Within r2SCAN, tetragonal GaZn2CoLa [P4/mmm, no. 123] is found to have a magnetization M of 0.18 Bohr magnetons per atom. orthorhombic Ga4CoSr [Pmma, no. 51] was studied in r2SCAN, where its average QTAIM charge of Sr equals 1.32 e, its average QTAIM charge of Co equals -0.65 e and its average QTAIM charge of Ga equals -0.17 e. Within r2SCAN, hexagonal Ga6Pt9Ca2 [P6/mmm, no. 191] is found to have an unscreened Drude plasma energy of 6.01 eV, a lowest principal unscreened plasma frequency of 3.78 eV, a lowest plasmon excitation energy of 12.86 eV, a Q_LSP (−ε′/ε″) at 633 nm of 0.47, a solar energy absorption of an opaque layer of 35 % and a fraction of daylight transmitted by a 10-nm-thick film of 28 %. Within r2SCAN, orthorhombic PdRh6Nb5 [Immm, no. 71] is found to have a width of the hyperbolic region of 0.00 eV and an average interband contribution to Im(ε) in the 800–2500 nm range of 68. trigonal Cu2LuLiAs2 [P-3m1, no. 164] was studied in r2SCAN, where its ε″ (interband, 3 eV) equals 15 and its ε″ (interband, 5 eV) equals 9.7. rhombohedral Sr6YGaB6O18 [R-3, no. 148] was studied in r2SCAN, where its B 2p electron count per atom (filled states) equals 1.0, its boron 2p band centre (filled states only, valence band top at zero) equals -4.01 eV, its O 2p electron count per atom (filled states) equals 5.0 and its oxygen 2p band centre (filled states only, valence band top at zero) equals -2.31 eV. Within r²SCAN+rVV10, orthorhombic HgBa4I5 [Immm, no. 71] is found to have a Ba 5p electron count per atom (filled states) of 6.0, a barium 5p band centre (filled states only, valence band top at zero) of -14.92 eV, a Hg 5d electron count per atom (filled states) of 10, a mercury 5d band centre (filled states only, valence band top at zero) of -7.40 eV, an I 5p electron count per atom (filled states) of 5.8 and an iodine 5p band centre (filled states only, valence band top at zero) of -4.33 eV. Within r2SCAN, orthorhombic Ga4MnCa [Pmma, no. 51] is found to have a G of 38.2 GPa, a Young's modulus E of 93.7 GPa, a negative ratio of transverse to axial strain of 0.23, a density of 5.69 g/cm^3, a bulk modulus B of 56.5 GPa and an A^U of 0.28.